DFT results

With r2SCAN, we obtain for Sc5Si2S3 (Pmmn) a rigidity modulus of 65 GPa and a Young's modulus E of 161 GPa.